First-principles data

PBEsol gives cubic AuZrBeLi (F-43m) (remark: doubtful) an average ε∞ of 19.67 and a zero-frequency electronic refractive index (directional average) of 4.436.

PBEsol predicts that hexagonal SnTi6Te2 (P-62m) (remark: without LO-TO splitting) has a highest phonon wavenumber at q = 0 (without LO–TO splitting) of 302 cm^-1.

r²SCAN predicts that LiZnAs (F-43m) (on the lattice of LiZnP) has a computed Eg (direct) of 1.792 eV. In the lab, unstrained LiZnAs (F-43m) shows a band gap of 1.5 eV (direct).

revTPSS gives orthorhombic AlCu3 (Pmm2) (remark: doubtful: it includes the strain energy of another functional's geometry) a heat of formation of -0.15 eV per atom. As measured, AlCu3 (phase not stated) has a formation enthalpy of -16.8 kcal/mol (298 K).

PET-OMAD-S (machine-learned potential) gives tetragonal LuSi2TaO8 (I-4m2) a bulk modulus K of 217 GPa.

r2SCAN-L gives rhombohedral Al2AgBa (R-3m) a mean atomic volume of 26.9 Å³ per atom.

r2SCAN+SOC gives rhombohedral AlMgSr2 (R3m) (on the lattice of Sr2MgZn) a mean density of states in a window of roughly ±0.2 eV centred on EF of 0.926 states/eV per atom and an average Fermi velocity of 3.611 10⁵ m/s.

PET-MAD-S 1.6 (machine-learned potential) predicts that rhombohedral Ga3Zn3Mo (R-3m) has an elastic constant C44 of 57.01 GPa, a polycrystalline Poisson's ratio ν (Hill average) of 0.234, an isotropic aggregate VP of 4.931 km s⁻¹, an aggregate shear-wave velocity VS of 2.906 km s⁻¹ and a Debye temperature ΘD from the average sound velocity of 381.0 K.

PBEsol gives tetragonal TlMgRbF4 (I4mm) (remark: without LO-TO splitting) a highest phonon wavenumber at q = 0 (without LO–TO splitting) of 430 cm^-1.

PBEsol predicts that orthorhombic CuIrWNb (Pmm2) has a bulk modulus K of 269 GPa.

WC gives AlB2-type ZrB2 (P6/mmm) a mean density of states in a window of roughly ±0.4 eV centred on EF of 0.105 states/eV per atom.

TM gives orthorhombic CoCsS2 (Immm) (-3.6% uniaxial strain along [001]) (remark: doubtful: the cells may be in different spin or electronic states, so their differences needn't come from the stated change) a mean density of states in a window of roughly ±0.2 eV centred on EF of 0.727 states/eV per atom, a degree of spin polarisation around EF of -43.36 % and a highest spin magnetic moment among all atomic sites of 0.645 μB.

MACE-MPA-0 (machine-learned potential) predicts that hexagonal Ni5Ta (P-62m) (-3% uniaxial strain along [0001]) (remark: without LO-TO splitting) has a highest phonon wavenumber at q = 0 (without LO–TO splitting) of 288 cm^-1.

HSE06 predicts that monoclinic ZnCd2 (C2/m) has a computed bandgap energy of 0.00 eV.

PBEsol gives cubic PbRhNb (F-43m) a lowest optical phonon frequency at Γ (imaginary shown as negative) of 161.9 cm^-1 and a refractive index difference ne − no of 0.000.

HSE06 gives cubic FeSrO3 (+3% biaxial strain in the (110) plane) a mean atomic volume of 11.8 Å³ per atom.